Simulation summary

Br2ClIn [#5], 2D sheet, N = 2 layers by HSE06+D3 -> average nearest-neighbor distance 2.612 angstrom, geometric thickness (center to center of the outermost atoms) 9.638 angstrom, average interlayer spacing 6.473 angstrom
Mg4SbSn (101) [#123], 11.8 Å thick by r²SCAN -> average nearest-neighbor distance 2.878 angstrom, slab thickness between the outermost nuclei 9.582 angstrom, minimum distance between any two atoms 2.799 angstrom
ScPd [Cmcm], (001) surface, 8.9 Å film by r²SCAN -> average nearest-neighbor distance 2.690 angstrom, slab thickness between the outermost nuclei 6.531 angstrom, minimum distance between any two atoms 2.677 angstrom
AuCa2Sr (010) [#62], 9.9 Å thick by r²SCAN -> average nearest-neighbor distance 3.054 angstrom, slab thickness between the outermost nuclei 8.443 angstrom, minimum distance between any two atoms 3.002 angstrom